Computed values

| formula | symmetry | case | measured | method | remark | low-frequency dielectric constant |
|---|---|---|---|---|---|---|
| wurtzite CdS | P63mc | -2.4% biaxial strain in the (0001) plane | unstrained CdS (P63mc): static permittivity 9.5 (298 K) | PBE | doubtful | 9.7 |